First-principles data

[PBEsol ΔSCF on r2SCAN+rVV10 geometries] amorphous Al2O3 with 7.2 OH per nm², C atom (bonded to 3 H and C; one of 3 alike) of intact adsorbed (3-aminopropyl)triethoxysilane, coverage 0.45 per nm² (remark: not checked against measurements; one small patch, and a learned potential made the glass; the surface is metastable, as it has a lower form): core-level C 1s binding-energy shift (relative to C bonded to 3 H and C in gaseous APTES) = -0.04 eV
[r2SCAN ΔSCF on r2SCAN+rVV10 geometries] OH-terminated amorphous SiO₂ (4.1 OH nm⁻²), C atom (in C12H28HfO4; bonded to 3 H and C; one of 8 alike) of reacted Hf(OiPr)4 (split into C9H21HfO3 (on O) and C3H7O (on Si)), adsorbate coverage of 0.34 per nm² (remark: not checked against measurements; one small patch, and a learned potential made the glass; the surface is metastable, as it has a lower form; other products may be lower): core-level C 1s binding-energy shift (relative to C bonded to 3 H and C in gaseous Hf(OiPr)4) = -0.12 eV, initial-state part of the C 1s shift (relative to C bonded to 3 H and C in gaseous Hf(OiPr)4) = 0.30 eV, final-state (screening) part of the C 1s shift (relative to C bonded to 3 H and C in gaseous Hf(OiPr)4) = -0.42 eV